Simulation summary

Formula	Case	Method	Remark	Ga 1s binding energy shift without final-state effects, relative to the Ga average in the defect-free film [eV]	Defect-induced initial-state shift in the Ga 1s binding energy of the same atom [eV]
a-InGaZnO<sub>4</sub> obtained at a quenching rate of 270 K ps⁻¹	Ga atom (bonded to 4 O; 3.48 Å from the defect) at an O vacancy (charge 0; the missing O was bonded to 1 In, 1 Ga and 1 Zn; nearest metals Zn at 1.3 Å, Ga at 2.0 Å, In at 2.4 Å, Ga at 3.2 Å and Ga at 3.5 Å)	r²SCAN	not checked against measurements; a learned potential made the glass; with the core hole its sign may differ	0.01	-0.16